Q: What does r2SCAN+rVV10 give for tetragonal (P42/nmc) ZrO2 with Li on 6.25% of the cation sites and compensating vacancies on 4.69% of the O sites (stress-free, one quasi-random Zr30Li2O61 cell)?
A: The Bader charge of Li (average) is 0.91 e, the Bader charge of Zr (average) is 2.69 e and the Bader charge of O (average) is -1.35 e.